CuBC4N4 (P-43m, No. 215), Zn dopant on a N site, 1 out of 16 by DFT-PBEsol => substitution energy E_sub 5.56 eV
NiAg8 (I4/mmm, No. 139), Pd dopant on an Ag site (next to 10 Ag and 2 Ni), 1 out of 24 by PET-OMAD-S (machine-learned potential) => substitution energy E_sub -0.21 eV
Ca2Pt3CuAl4 (C222, No. 21), Ga dopant on an Al site (site 1 of 3), 1 out of 12 by DFT-r2SCAN => substitution energy E_sub 0.38 eV
Mo4GaSe8 (I-4m2, No. 119), S dopant on a Se site (3-fold site), 1 out of 16 by r2SCAN+D3(BJ)-ATM (remark: doubtful: it includes the strain energy of another functional's geometry) => substitution energy E_sub -0.85 eV
Sr2Pt6BSb (R-3m, No. 166), C dopant on a B site, 1 out of 4 by r2SCAN+rVV10 => substitution energy E_sub 1.89 eV
KH3O2 (P21/c, No. 14), Cs dopant on a K site, 1 out of 8 by DFT-HSE06 => substitution energy E_sub 0.28 eV
Ga2Al3N5 (Imm2), Zn substituting for Al (site 2 of 2), 1 in 15 by PET-OMat-S (machine-learned potential) => substitution energy E_sub 3.66 eV
α-As2Te3 (C2/m, No. 12), Be dopant on an As site (6-fold site), 1 out of 12 by r2SCAN+rVV10 (remark: doubtful) => substitution energy E_sub 0.21 eV
Ga3AlP4 (I-42m, No. 121), Sn dopant on a P site, 1 out of 16 by PET-MAD-S 1.6 (machine-learned potential) => substitution energy E_sub 2.70 eV
Sc2ZrGa2 (P4/mbm, No. 127), Zn dopant on a Ga site, 1 out of 12 by DFT (LDA) (remark: doubtful: it includes the strain energy of another functional's geometry) => substitution energy E_sub 0.80 eV
TiMo2 (Fd-3m, No. 227), Mn dopant on a Mo site, 1 out of 16 by DFT-HSE06 => substitution energy E_sub 1.71 eV
Hf4NbC4 (I4/m), V substituting for Nb, 1 in 4 by DFT-r2SCAN (remark: doubtful) => substitution energy E_sub 0.43 eV
post-perovskite MgGeO3 (Cmcm), P substituting for Mg, 1 in 6 by mBEEF (remark: doubtful: it includes the strain energy of another functional's geometry) => substitution energy E_sub 4.47 eV
LaPdPb (P31m), Sn substituting for Pb, 1 in 9 by DFT-r2SCAN => substitution energy E_sub -0.37 eV
MnN (I4/mmm, No. 139), B dopant on a N site, 1 out of 16 by DFT-HSE06 (remark: doubtful: it includes the strain energy of another functional's geometry) => substitution energy E_sub 2.50 eV
2H-MoTe2 (P63/mmc, No. 194), As dopant on a Mo site, 1 out of 8 by r2SCAN+rVV10 => substitution energy E_sub 3.08 eV